Simulation summary

compound	functional	E_ads of the last O atoms [eV]	mean adsorption energy of oxygen [eV]
oxygen adsorbed on -2%-strained Rh(111) after dosing 300 L O2 at 600 K	the mean of r2SCAN and BEEF-vdW	-1.26	-1.65
chemisorbed oxygen on Os(0001) dosed at 250 K with 1000 L of O2	BEEF-vdW (VASP)	-1.43	-2.00
oxygen on a monolayer of Ru on Pt(111), after 30 L of O2 at 200 K	the mean of r2SCAN and BEEF-vdW	-2.01	-2.54
oxygen on the Ru(0001)-supported Pd monolayer following 1 L O2 exposure at 450 K	BEEF-vdW (VASP)	-0.62	-0.61
chemisorbed oxygen on Zr(0001) dosed at 400 K with 30 L of O2	r2SCAN (VASP)	-6.12	-6.22
oxygen on Ir(111), after 30 L of O2 at 200 K	BEEF-vdW (VASP, hop ceiling: 0.01)	-1.14	-1.29
chemisorbed oxygen on Ru(0001) dosed at 200 K with 2 L of O2	the mean of r2SCAN and BEEF-vdW	-2.26	-2.53
chemisorbed oxygen on Pd(111) dosed at 450 K with 1 L of O2	r2SCAN (VASP)	-1.59	-1.61